Computed values

When a single Ir adatom on monolayer 1T-PtSe2 is calculated with HSE06//r²SCAN+rVV10 (remark: the same calculation in r2SCAN+rVV10 missed its lab check on barriers; the adatom is metastable, as it's lower once it enters or rearranges the surface; it may sink or react before it hops), the ΔE_hop, easy direction is 1.017 eV.

We ran rev-vdW-DF2 on r²SCAN+rVV10 geometries on one Re atom on substrate-free monolayer 1H-WS2 with an isolated O_S point defect in the top S sublayer (remark: the same calculation in r2SCAN+rVV10 missed its lab check; a lower state that displaces an atom of the sheet isn't counted) and found that its Eb at the lowest-energy site, relative to the free atom (positive = bound) is 2.68 eV and its energy change from an adatom on the pristine sheet to the most stable site is -1.33 eV.

When Co substitutionals on Ti sites at the (101) TB in C54 TiSi2 (1.24 solute atoms per square nanometre, a-axis shortest, c-axis longest) is calculated with r2SCAN meta-GGA, the minimum Co-Si internuclear distance is 2.36 Å, the Bader partial charge on the Co solute is -0.26 e and the GB expansion along the plane normal, referenced to the clean GB is -0.03 Å.

When Al3Sc (Pm-3m) (L12 structure, under a constant hydrostatic pressure of 8 GPa, in tension along [100], other stresses relaxed, stress and strain counted from the hydrostatic state) is calculated with r2SCAN meta-GGA, the [010] lateral strain at a longitudinal tensile strain of 1% is -0.2 %, the [010] lateral strain at a longitudinal tensile strain of 2.5% is -0.4 %, the [010] lateral strain at a longitudinal tensile strain of 5% is -0.8 %, the [010] lateral strain at a longitudinal tensile strain of 7.5% is -1.2 %, the [010] lateral strain at a longitudinal tensile strain of 10% is -1.6 % and the [010] lateral strain at a longitudinal tensile strain of 12.5% is -2.0 %.

When the reaction Co(iPr-dad)2* → Co(CH3CH(CH3)NCHCNCH(CH3)CH3)(iPr-dad)* + H* on Co/Si-terminated CoSi(100) precovered with 0.6 iPr-dad per nm² (1.56 nm² cell, iPr-dad: 1,4-diisopropyl-1,4-diazabutadiene) is calculated with RPBE//rev-vdW-DF2 (remark: any barrier to entering the layer is left out), the TS energy vs. gas-phase reactant is 1.56 eV.

When the reaction Ir(EtCp)(CO)2* → Ir(CO)2* + (EtCp)* on Ir(111) precovered with 5.6 CO per nm² (in-plane cell area 1.61 nm²) is calculated with optB88-vdW//rev-vdW-DF2 (remark: the same calculation in rev-vdW-DF2 missed its lab check on clean surfaces' barriers), the ETS − EIS, with the adsorbed reactant as initial state is 0.31 eV.

We ran rev-vdW-DF2 on Zn(C2H5)2 on the (110) surface of molybdenum precovered with 3.6 C2H5 species per nm² (in-plane cell area 1.12 nm²) (remark: this method missed its lab check on clean surfaces; the layer rearranges into a higher form than its reference, and a lower one may exist; an adsorbed state may be short-lived) and found that its adsorption energy E_ads (negative = bound) is -1.38 eV.

When randomly distributed Ir_Rh substitutional defects in Rh (No. 225) (c = 5.8/100 per lattice site) is calculated with DFT (PBEsol), the smallest nearest-neighbour separation between iridium atoms is 2.66 Å, the minimum interatomic distance r_min for Ir-Rh pairs is 2.66 Å and the smallest nearest-neighbour separation between rhodium atoms is 2.65 Å.